Simulation summary

## Ba2TbNbO6 in I4/m, no. 87
DFT (r2SCAN) results
vibrational contribution to the free energy at 50 K: 50 meV per atom
vibrational contribution to the free energy at 100 K: 47 meV per atom
vibrational contribution to the free energy at 200 K: 33 meV per atom
vibrational contribution to the free energy at 298 K: 9 meV per atom
vibrational contribution to the free energy at 600 K: -101 meV per atom
vibrational contribution to the free energy at 1000 K: -305 meV per atom

## NiCr2TiO6 in R3, no. 146
r2SCAN+U results
vibrational contribution to the free energy at 50 K: 74 meV per atom
vibrational contribution to the free energy at 100 K: 74 meV per atom
vibrational contribution to the free energy at 200 K: 68 meV per atom
vibrational contribution to the free energy at 298 K: 56 meV per atom
vibrational contribution to the free energy at 600 K: -15 meV per atom
vibrational contribution to the free energy at 1000 K: -164 meV per atom

## Cr2VMoO6 in R3, no. 146
r2SCAN+U results
vibrational contribution to the free energy at 50 K: 73 meV per atom
vibrational contribution to the free energy at 100 K: 72 meV per atom
vibrational contribution to the free energy at 200 K: 67 meV per atom
vibrational contribution to the free energy at 298 K: 54 meV per atom
vibrational contribution to the free energy at 600 K: -18 meV per atom
vibrational contribution to the free energy at 1000 K: -170 meV per atom

## scrutinyite-type SnO2
DFT (r2SCAN) results
vibrational contribution to the free energy at 50 K: 72 meV per atom
vibrational contribution to the free energy at 100 K: 71 meV per atom
vibrational contribution to the free energy at 200 K: 63 meV per atom
vibrational contribution to the free energy at 298 K: 49 meV per atom
vibrational contribution to the free energy at 600 K: -30 meV per atom
vibrational contribution to the free energy at 1000 K: -189 meV per atom